Relaxed structures from a DFT study of these cases:
- an O vacancy with added H near the interface of Al2O3 on In-terminated InAs(001)
- an O vacancy near the interface of Al2O3 on In-terminated InAs(001)

They can include metastable forms and reference structures, such as a clean host or a free molecule. Learned potentials proposed many of the starting structures, and made any amorphous part.

A periodic cell (Al62As40H3In48O103, net moment 1 μB), relaxed in HSE06:
256
Lattice="12.2171 0 0 0 12.2171 0 -0.1269 -0.2775 28.9809" pbc="T T T"
In 3.252 5.464 0.026
In 2.652 0.163 0.326
In 8.961 6.13 0.547
In 6.308 8.742 0.475
In 6.116 3.005 0.626
In 11.938 9.024 0.561
In 9.267 11.79 0.646
As 1.42 4.141 1.47
As 4.492 7.278 1.649
As 1.499 10.532 1.799
As 10.77 1.283 1.91
As 4.425 1.414 1.857
As 7.455 10.533 2.002
As 7.599 4.529 2.101
As 10.663 7.348 2.087
In 3.057 8.903 3.213
In 2.907 2.928 3.341
In 0.11 5.732 3.255
In 9.183 2.864 3.369
In 9.087 8.96 3.428
In 5.941 12.085 3.43
In 5.965 5.973 3.482
In 0.067 12.001 3.459
As 1.582 7.339 4.785
As 7.63 1.306 4.864
As 4.505 4.332 4.917
As 10.775 4.311 4.883
As 4.528 10.393 4.864
As 10.706 10.441 4.899
As 1.563 1.318 4.951
As 7.599 7.423 4.957
In 0.034 8.843 6.347
In 6.1 2.802 6.41
In 9.191 5.834 6.373
In 3.046 5.874 6.441
In 3.07 11.939 6.423
In 9.154 11.961 6.393
In -0.005 2.78 6.463
In 6.103 8.946 6.451
As 4.644 1.203 7.947
As 10.687 1.23 7.939
As 1.572 4.278 7.946
As 7.678 4.292 7.915
As 4.646 7.337 7.939
As 10.764 7.303 7.911
As 1.548 10.379 7.903
As 7.676 10.425 7.955
In 9.226 8.836 9.408
In 3.148 8.901 9.407
In 0.028 11.917 9.425
In 3.091 2.721 9.452
In 9.17 2.744 9.471
In 0.045 5.754 9.481
In 6.155 5.781 9.477
In 6.186 11.93 9.526
As 1.694 7.282 10.872
As 7.757 7.274 10.949
As 10.748 10.37 10.931
As 1.556 1.193 10.988
As 10.8 4.143 10.999
As 4.655 4.18 10.978
As 4.661 10.359 11.002
As 7.711 1.229 11.068
In 0.169 8.828 12.291
In 9.273 5.689 12.449
In 3.125 5.722 12.462
In 6.223 8.779 12.476
In 3.15 11.945 12.496
In 9.288 11.887 12.536
In 6.073 2.639 12.625
In 0.054 2.619 12.652
As 10.98 7.23 13.749
As 4.875 7.034 13.94
As 1.641 10.28 13.934
As 7.773 4.144 14.001
As 7.648 10.425 13.987
As 1.576 4.281 14.068
As 10.938 0.907 14.248
As 4.463 1.233 14.19
H 8.273 7.235 14.996
In 9.456 8.876 14.993
In 3.368 8.78 15.119
In 9.023 2.283 15.345
In 0.095 5.845 15.543
In 6.951 6.085 15.586
In 5.968 11.822 15.611
In 3.496 3.386 15.674
In 0.194 11.296 15.845
O 7.353 1.167 15.993
O 4.834 10.042 16.027
O 11.01 9.789 16.214
H 3.52 5.222 16.73
O 10.926 5.225 16.826
O 6.579 7.749 16.879
O 1.261 6.924 16.965
O 3.784 7.791 17.12
Al 5.206 8.784 17.189
O 1.231 0.234 17.29
O 8.932 2.689 17.369
O 2.391 2.777 17.409
O 9.514 7.777 17.382
O 8.068 5.326 17.487
O 8.547 9.941 17.459
Al 9.696 6.04 17.632
O 1.357 9.879 17.556
Al 7.23 1.379 17.744
Al 2.821 6.375 17.732
Al 10.456 9.352 17.812
O 5.993 0.1 17.911
Al 0.921 1.844 17.937
O 11.457 1.971 17.872
Al 7.871 8.36 17.858
Al 1.043 8.28 18.083
Al 8.16 3.835 18.434
Al 1.806 11.28 18.48
O 8.593 0.618 18.604
O 5.845 9.651 18.568
Al 9.967 1.884 18.741
O 6.677 2.854 18.654
Al 8.693 11.142 18.701
O 10.457 10.858 18.829
O 11.683 8.482 18.882
O 3.432 11.363 18.93
Al 2.869 3.306 19.03
Al 5.112 11.245 18.951
O 2.502 5.045 19.066
O 2.263 7.574 19.218
O 5.545 5.183 19.396
O 9.753 5.952 19.402
O 7.528 7.714 19.471
O 1.547 2.27 19.644
O 9.141 3.198 19.816
Al 5.791 3.591 20.022
Al 6.229 6.585 20.021
O 8.005 10.264 20.015
O 0.763 11.689 19.966
O 4.196 2.756 20.098
Al 11.179 11.652 20.214
O 0.046 6.255 20.31
O 5.129 7.935 20.317
Al 6.491 9.255 20.302
O 10.565 1.067 20.358
Al 10.916 5.116 20.434
O 11.45 3.506 20.509
Al 1.743 5.766 20.517
Al 3.401 8.041 20.491
Al 11.506 7.917 20.571
O 5.492 10.831 20.748
Al 8.887 6.728 20.818
O 9.786 8.232 21.018
Al 0.728 2.893 21.063
O 2.885 9.535 21.235
Al 10.006 2.514 21.378
O 7.314 6.183 21.354
Al 1.485 0.063 21.504
O 2.953 6.645 21.469
Al 8.877 9.809 21.501
O 3.243 0.186 21.622
Al 4.176 1.746 21.639
O 6.638 3.653 21.577
O 1.612 4.315 21.628
O 10.551 10.634 21.553
O 5.867 1.16 21.663
O 9.965 5.598 21.82
O 0.241 8.377 21.92
Al 4.018 10.748 21.909
O 7.269 8.892 21.993
O 0.75 1.516 22.156
Al 6.546 11.833 22.278
O 8.696 1.76 22.35
O 8.216 11.251 22.373
Al 1.581 9.434 22.507
O 0.781 11.042 22.521
Al 7.006 2.261 22.619
Al 6.983 5.202 22.779
O 3.744 2.767 22.944
O 10.891 3.083 22.948
Al 3.916 6.491 22.938
O 5.16 5.234 22.971
O 4.751 7.975 23.138
Al 11.355 10.861 23.134
O 5.3 11.002 23.154
Al 1.396 4.66 23.396
O 0.045 5.714 23.375
Al 6.448 8.199 23.424
Al 8.914 0.287 23.473
O 10.774 0.311 23.54
O 8.388 4.409 23.549
Al 10.352 5.044 23.547
O 2.965 10.472 23.598
Al 11.978 1.806 23.684
O 7.096 0.663 23.798
Al -0.052 7.517 23.785
O 1.732 8.303 23.81
Al 4.699 3.805 23.917
O 2.759 5.642 24.044
O 7.111 6.66 24.031
O 6.257 2.932 24.175
O 11.443 9.432 24.159
O 0.961 3.234 24.319
O 10.394 6.803 24.266
Al 4.223 11.358 24.453
O 4.44 0.734 25.05
O 6.502 9.135 24.991
Al 2.616 9.234 25.048
O 8.869 11.387 24.961
Al 8.296 3.702 25.16
O 0.554 0.978 25.258
Al 6.426 1.351 25.339
O 10.014 4.222 25.36
O 4.448 4.592 25.551
Al 7.437 10.508 25.565
Al 3.352 6.015 25.724
O 0.348 7.579 25.656
Al 7.241 6.449 25.815
O 3.521 7.81 25.752
O 4.162 10.204 25.788
O 8.123 2.067 25.898
Al 1.241 2.527 25.904
Al 11.944 9.319 25.886
Al 10.386 6.928 25.997
O 1.387 10.209 25.986
O 7.187 4.673 26.19
Al 5.14 8.498 26.2
O 6.397 11.783 26.222
O 11.342 10.971 26.399
Al 0.635 11.835 26.412
O 8.695 7.132 26.492
Al 4.037 1.432 26.62
O 5.778 6.935 26.605
Al 9.66 11.205 26.551
O 5.576 2.288 26.696
O 2.716 2.439 26.715
Al 5.598 4.074 26.778
Al 10.845 4.09 26.895
O 10.675 8.478 26.864
O 8.391 9.991 26.944
O 11.371 5.774 27.04
O 0.138 3.198 27.067
O 2.259 5.712 27.072
Al 0.717 6.663 27.142
Al 5.064 11.032 27.12
Al 8.68 1.81 27.61
O 3.985 0.018 27.733
O 9.445 0.225 27.724
O 5.456 9.457 27.746
Al 9.09 8.587 27.752
O 10.029 2.903 27.937
O 0.934 0.386 28
H 9.147 5.077 28.041
O 4.97 4.264 28.413
O 0.923 7.663 28.497
O 7.479 1.642 28.815
In 11.919 2.076 28.828
O 8.031 7.734 28.938
O 10.036 9.723 28.961

A periodic cell (Al62As40H3In48O103, charge -1), relaxed in HSE06:
256
Lattice="12.2171 0 0 0 12.2171 0 -0.1269 -0.2775 28.9809" pbc="T T T"
In 3.268 5.48 0.022
In 2.666 0.172 0.323
In 6.317 8.761 0.482
In 11.944 9.021 0.547
In 6.127 3.031 0.631
In 8.964 6.136 0.563
In 9.286 11.793 0.652
As 1.427 4.171 1.465
As 4.494 7.305 1.648
As 1.495 10.549 1.79
As 10.774 1.307 1.906
As 4.426 1.448 1.855
As 7.455 10.564 2
As 7.593 4.557 2.122
As 10.66 7.376 2.096
In 3.063 8.94 3.218
In 2.917 2.973 3.345
In 0.122 5.77 3.258
In 9.196 2.898 3.377
In 9.092 9.004 3.438
In 5.949 12.127 3.433
In 5.964 6.018 3.497
In 0.077 12.033 3.459
As 1.585 7.387 4.789
As 1.566 1.367 4.944
As 7.634 1.352 4.868
As 4.501 4.387 4.932
As 10.783 4.358 4.883
As 4.531 10.442 4.862
As 10.705 10.494 4.907
As 7.592 7.482 4.962
In 6.115 2.863 6.421
In 9.198 5.899 6.369
In 0.041 8.9 6.357
In 3.083 12.003 6.423
In 9.162 12.024 6.415
In 0.012 2.838 6.471
In 3.05 5.942 6.467
In 6.105 9.01 6.47
As 4.647 1.273 7.944
As 10.696 1.306 7.948
As 7.689 4.371 7.912
As 10.761 7.367 7.909
As 1.552 10.455 7.895
As 1.574 4.344 7.96
As 4.639 7.42 7.965
As 7.669 10.502 7.97
In 9.229 8.911 9.416
In 3.144 9.003 9.438
In 0.043 11.991 9.435
In 3.115 2.801 9.473
In 9.199 2.85 9.484
In 0.032 5.818 9.496
In 6.157 5.847 9.493
In 6.188 12.025 9.553
As 1.658 7.378 10.854
As 7.758 7.353 10.942
As 10.751 10.456 10.924
As 1.559 1.287 10.992
As 4.671 4.255 11
As 4.643 10.479 11.033
As 7.711 1.364 11.052
As 10.816 4.225 11.054
In 0.146 8.905 12.316
In 3.126 5.856 12.432
In 9.27 5.795 12.488
In 6.216 8.859 12.475
In 9.324 12.048 12.492
In 3.148 12.091 12.55
In 0.115 2.711 12.72
In 6.153 2.783 12.699
As 10.921 7.364 13.788
As 4.916 7.065 13.899
As 1.645 10.365 13.931
As 7.654 10.593 13.862
As 7.78 4.347 14.109
As 1.687 4.37 14.104
As 4.495 1.364 14.241
As 10.947 0.988 14.272
In 3.398 8.812 15.02
In 9.328 9.002 15.013
In 9.017 2.398 15.339
In 0.062 5.898 15.509
H 8.163 7.796 15.62
In 5.984 11.834 15.571
In 3.718 3.62 15.758
In 0.17 11.266 15.883
O 7.35 1.224 15.963
O 4.921 9.979 15.974
In 6.202 5.412 16.081
O 10.964 9.775 16.249
H 3.064 5.332 16.609
O 10.876 5.078 16.677
O 1.09 6.985 17.025
O 6.381 7.433 17.006
O 3.664 7.809 17.045
Al 5.167 8.696 17.164
O 1.267 0.281 17.252
O 8.962 2.651 17.402
O 2.503 2.817 17.386
O 8.504 9.746 17.448
O 1.338 9.946 17.533
O 8.045 5.234 17.582
Al 9.727 5.876 17.617
O 9.654 7.617 17.552
Al 7.915 8.057 17.628
Al 7.276 1.338 17.72
Al 2.672 6.433 17.713
Al 10.431 9.245 17.842
O 6.055 0.031 17.881
Al 0.979 1.895 17.88
O 11.506 1.981 17.891
Al 1.027 8.365 18.105
O 8.641 0.522 18.522
Al 8.201 3.751 18.523
Al 1.818 11.337 18.457
O 5.737 9.596 18.55
Al 8.645 11.032 18.62
Al 10.003 1.802 18.73
O 6.706 2.772 18.689
O 10.409 10.786 18.806
Al 5.111 11.215 18.916
O 3.437 11.425 18.925
Al 2.906 3.333 19.026
O 11.726 8.544 18.967
O 2.5 5.067 19.072
O 2.259 7.616 19.204
O 5.54 5.109 19.348
O 9.771 5.767 19.399
O 7.551 7.655 19.384
O 1.577 2.289 19.605
O 9.152 3.064 19.863
Al 6.249 6.529 19.922
O 0.758 11.66 19.944
Al 5.803 3.535 20.02
O 7.971 10.25 19.996
O 4.2 2.735 20.11
Al 6.5 9.187 20.21
Al 11.165 11.569 20.175
O 0.052 6.238 20.333
O 5.143 7.858 20.297
O 10.589 0.992 20.351
O 11.466 3.461 20.536
Al 10.951 5.075 20.492
Al 1.743 5.739 20.536
Al 3.421 8.013 20.47
Al 11.513 7.903 20.602
Al 8.887 6.672 20.733
O 5.496 10.8 20.723
Al 0.759 2.857 21.043
O 9.776 8.177 20.976
O 2.898 9.499 21.234
O 7.318 6.118 21.279
Al 10.029 2.432 21.381
Al 1.476 0.019 21.484
O 2.952 6.632 21.463
Al 8.859 9.758 21.457
O 10.549 10.563 21.531
O 3.236 0.154 21.617
Al 4.179 1.707 21.633
O 6.65 3.607 21.573
O 1.625 4.285 21.632
O 5.87 1.116 21.65
O 9.968 5.592 21.833
O 7.261 8.839 21.941
Al 4.029 10.725 21.871
O 0.235 8.338 21.968
O 0.77 1.484 22.14
Al 6.548 11.771 22.234
O 8.702 1.701 22.353
O 8.218 11.188 22.376
Al 1.601 9.4 22.518
O 0.779 10.996 22.499
Al 7.013 2.205 22.608
Al 7.001 5.174 22.734
O 3.763 2.727 22.945
Al 3.93 6.458 22.92
O 10.886 3.023 22.959
O 5.175 5.201 22.952
O 4.754 7.942 23.147
Al 11.352 10.81 23.108
O 5.294 10.966 23.13
Al 1.402 4.631 23.4
O 0.047 5.68 23.386
Al 6.457 8.173 23.388
Al 8.916 0.235 23.462
O 10.783 0.259 23.516
O 8.397 4.388 23.534
Al 10.338 5.032 23.55
O 2.953 10.444 23.6
Al 11.986 1.761 23.668
O 7.092 0.612 23.787
Al -0.047 7.492 23.788
O 1.737 8.274 23.828
Al 4.722 3.774 23.903
O 2.77 5.619 24.034
O 7.133 6.637 23.99
O 6.279 2.896 24.167
O 11.44 9.412 24.173
O 0.978 3.196 24.309
O 10.401 6.786 24.273
Al 4.223 11.329 24.43
O 4.448 0.699 25.044
O 6.518 9.113 24.963
O 8.882 11.368 24.963
Al 8.293 3.67 25.137
Al 2.619 9.214 25.056
O 0.555 0.944 25.251
Al 6.437 1.316 25.326
O 10.01 4.206 25.352
O 4.455 4.562 25.534
Al 7.447 10.485 25.548
Al 3.37 5.997 25.712
O 0.342 7.556 25.664
Al 7.256 6.426 25.777
O 3.521 7.794 25.762
O 4.174 10.182 25.774
O 8.13 2.041 25.889
Al 1.25 2.492 25.893
Al 11.944 9.299 25.893
Al 10.396 6.909 26.003
O 1.389 10.186 25.999
O 7.196 4.651 26.17
Al 5.153 8.474 26.173
O 6.41 11.759 26.219
O 11.344 10.948 26.422
Al 0.636 11.812 26.417
O 8.697 7.113 26.484
Al 4.05 1.404 26.611
O 5.782 6.902 26.552
Al 9.66 11.19 26.557
O 5.584 2.266 26.681
O 2.721 2.4 26.711
Al 5.608 4.054 26.762
Al 10.855 4.067 26.875
O 10.682 8.452 26.884
O 8.394 9.969 26.934
O 11.377 5.748 27.041
O 0.149 3.178 27.05
O 2.272 5.695 27.062
Al 0.725 6.638 27.143
Al 5.073 11.007 27.105
Al 8.683 1.805 27.603
O 4.001 -0.008 27.731
O 9.435 0.214 27.723
Al 9.089 8.573 27.75
O 5.472 9.43 27.724
O 10.04 2.891 27.923
O 0.94 0.377 27.998
H 9.156 5.068 28.068
O 4.98 4.266 28.396
O 0.928 7.631 28.507
O 7.486 1.673 28.813
In 11.935 2.078 28.824
O 8.028 7.732 28.936
O 10.037 9.723 28.956

A periodic cell (Al62As40H3In48O103, charge -1), relaxed in HSE06:
256
Lattice="12.2171 0 0 0 12.2171 0 -0.1269 -0.2775 28.9809" pbc="T T T"
In 3.247 5.469 0.019
In 2.649 0.161 0.32
In 8.96 6.128 0.532
In 6.307 8.746 0.466
In 6.113 3.006 0.621
In 11.939 9.022 0.555
In 9.272 11.786 0.645
As 1.429 4.132 1.465
As 4.5 7.272 1.643
As 4.433 1.401 1.848
As 1.508 10.522 1.79
As 10.781 1.274 1.905
As 7.465 10.522 2.001
As 7.611 4.521 2.089
As 10.671 7.334 2.071
In 3.067 8.893 3.213
In 2.918 2.913 3.339
In 0.115 5.722 3.254
In 9.195 2.854 3.366
In 9.1 8.943 3.426
In 5.952 12.075 3.431
In 5.978 5.964 3.476
In 0.08 11.989 3.457
As 1.598 7.321 4.777
As 1.581 1.299 4.947
As 7.648 1.29 4.858
As 4.529 4.309 4.903
As 10.79 4.293 4.879
As 4.544 10.378 4.859
As 10.726 10.419 4.89
As 7.616 7.402 4.952
In 6.122 2.783 6.418
In 3.062 5.843 6.432
In 9.205 5.812 6.383
In 0.052 8.824 6.351
In 3.088 11.918 6.431
In 9.176 11.94 6.388
In 0.014 2.762 6.466
In 6.118 8.924 6.451
As 4.666 1.182 7.944
As 10.712 1.201 7.929
As 1.597 4.253 7.941
As 7.706 4.261 7.924
As 4.669 7.295 7.921
As 10.787 7.277 7.907
As 1.57 10.351 7.903
As 7.701 10.398 7.941
In 3.163 8.84 9.398
In 9.246 8.807 9.41
In 0.055 11.898 9.434
In 3.112 2.695 9.468
In 9.209 2.709 9.487
In 0.069 5.726 9.488
In 6.167 5.743 9.49
In 6.216 11.903 9.521
As 1.715 7.24 10.883
As 7.787 7.233 10.939
As 10.777 10.336 10.922
As 1.585 1.16 10.992
As 10.862 4.092 11.002
As 4.671 4.154 10.992
As 4.698 10.293 10.955
As 7.74 1.191 11.063
In 0.182 8.786 12.303
In 9.308 5.633 12.432
In 3.1 5.649 12.511
In 6.257 8.745 12.471
In 3.212 11.88 12.456
In 9.327 11.853 12.539
In 6.072 2.568 12.636
In 0.167 2.636 12.717
As 11.028 7.14 13.74
As 4.87 7.026 13.918
As 1.644 10.271 13.918
As 7.788 4.113 13.96
As 7.704 10.367 13.98
As 10.967 0.896 14.241
As 4.417 1.192 14.15
As 1.746 4.157 14.212
H 8.212 7.161 15.015
In 9.468 8.745 14.978
In 3.374 8.779 15.098
In 9.027 2.261 15.316
In 0.165 5.754 15.548
In 5.975 11.816 15.508
In 6.85 5.981 15.602
In 0.195 11.281 15.846
In 4.001 3.541 15.89
O 7.369 1.131 15.98
O 4.86 10.042 15.993
O 10.99 9.773 16.192
H 3.287 5.377 16.655
O 10.938 5.207 16.813
O 6.54 7.715 16.886
O 1.181 6.989 16.971
O 3.735 7.861 17.125
Al 5.196 8.797 17.175
O 1.241 0.273 17.269
O 8.945 2.686 17.343
O 9.503 7.761 17.331
O 2.447 2.826 17.408
O 8.069 5.317 17.484
O 8.533 9.916 17.484
Al 9.703 6.027 17.601
O 1.296 9.934 17.555
Al 7.223 1.365 17.727
Al 2.746 6.444 17.721
Al 7.86 8.32 17.824
Al 10.416 9.367 17.788
O 5.993 0.104 17.921
Al 0.969 1.901 17.889
O 11.494 2.017 17.879
Al 0.985 8.335 18.079
Al 8.165 3.822 18.41
Al 1.792 11.326 18.47
O 8.601 0.629 18.591
O 5.819 9.657 18.566
Al 9.987 1.896 18.712
O 6.692 2.842 18.658
Al 8.67 11.15 18.695
O 10.439 10.879 18.809
O 11.633 8.509 18.89
Al 5.097 11.256 18.935
O 3.414 11.362 18.938
Al 2.878 3.348 19.024
O 2.495 5.09 19.08
O 2.216 7.631 19.214
O 5.552 5.183 19.385
O 9.756 5.984 19.382
O 7.523 7.723 19.461
O 1.564 2.292 19.64
O 9.16 3.219 19.794
Al 5.801 3.593 20.01
Al 6.217 6.594 20.005
O 7.985 10.29 20.023
O 0.751 11.707 19.962
O 4.199 2.782 20.106
Al 11.167 11.664 20.192
O 10.564 1.081 20.346
O 0.028 6.269 20.317
O 5.114 7.94 20.315
Al 6.478 9.267 20.285
Al 10.899 5.124 20.415
O 11.453 3.522 20.528
Al 1.725 5.783 20.524
Al 3.382 8.064 20.467
Al 11.483 7.928 20.57
O 5.481 10.847 20.744
Al 8.873 6.739 20.796
Al 0.74 2.907 21.047
O 9.766 8.241 21.031
O 2.878 9.549 21.238
O 7.301 6.197 21.344
Al 10.006 2.524 21.363
Al 1.471 0.082 21.494
O 2.937 6.675 21.463
Al 8.863 9.819 21.495
O 10.54 10.649 21.538
O 3.23 0.205 21.62
Al 4.168 1.764 21.631
O 6.641 3.663 21.573
O 1.612 4.329 21.632
O 5.858 1.17 21.662
O 9.945 5.601 21.803
O 0.223 8.39 21.921
Al 4.008 10.769 21.895
O 7.249 8.904 21.985
O 0.74 1.535 22.152
O 8.69 1.765 22.334
Al 6.535 11.836 22.261
O 8.206 11.254 22.381
Al 1.57 9.447 22.5
O 0.772 11.056 22.514
Al 7.001 2.266 22.612
Al 6.978 5.21 22.764
O 3.738 2.772 22.949
Al 3.906 6.503 22.924
O 10.866 3.094 22.958
O 5.151 5.244 22.959
Al 11.345 10.872 23.118
O 5.289 11.014 23.146
O 4.739 7.982 23.156
Al 1.386 4.671 23.393
O 0.035 5.724 23.367
Al 6.439 8.207 23.415
Al 8.907 0.298 23.465
O 10.766 0.321 23.533
O 8.381 4.422 23.546
Al 10.336 5.047 23.53
O 2.951 10.486 23.599
Al 11.965 1.821 23.675
O 7.091 0.675 23.792
Al -0.064 7.527 23.77
O 1.72 8.316 23.803
Al 4.696 3.817 23.909
O 2.752 5.654 24.037
O 7.104 6.668 24.022
O 6.255 2.944 24.172
O 11.431 9.447 24.152
O 0.949 3.246 24.318
O 10.383 6.809 24.254
Al 4.215 11.367 24.445
O 4.436 0.741 25.046
O 6.499 9.144 24.983
Al 2.609 9.244 25.039
O 8.864 11.401 24.959
Al 8.286 3.71 25.155
O 0.544 0.985 25.253
Al 6.421 1.359 25.332
O 9.999 4.234 25.365
O 4.443 4.603 25.544
O 0.337 7.582 25.644
Al 7.434 10.517 25.557
Al 3.347 6.027 25.715
Al 7.233 6.457 25.804
O 3.508 7.822 25.754
O 4.16 10.213 25.781
O 8.117 2.075 25.896
Al 1.231 2.534 25.899
Al 11.936 9.324 25.876
Al 10.381 6.928 25.985
O 1.38 10.214 25.981
O 7.178 4.682 26.186
Al 5.133 8.508 26.189
O 6.394 11.791 26.217
O 11.336 10.975 26.399
Al 0.628 11.84 26.405
O 8.689 7.136 26.482
Al 9.655 11.212 26.546
Al 4.031 1.439 26.613
O 5.771 6.946 26.594
O 5.569 2.296 26.689
O 2.709 2.446 26.707
Al 5.591 4.081 26.772
Al 10.834 4.095 26.896
O 10.668 8.479 26.853
O 8.387 9.995 26.936
O 11.366 5.779 27.034
O 0.129 3.204 27.064
O 2.253 5.715 27.062
Al 0.712 6.667 27.129
Al 5.061 11.04 27.113
Al 8.676 1.812 27.607
O 3.98 0.024 27.725
O 9.442 0.228 27.722
Al 9.086 8.588 27.742
O 5.452 9.465 27.739
O 10.025 2.903 27.94
O 0.934 0.389 27.993
H 9.141 5.078 28.022
O 4.965 4.267 28.407
O 0.922 7.666 28.484
O 7.47 1.639 28.804
In 11.922 2.08 28.827
O 8.029 7.733 28.926
O 10.036 9.718 28.953
